With MACE-MPA-0 (machine-learned potential), we obtain for La1 O2 Rb1 [P6₃/mmc] a formation energy of -2.75 eV per atom.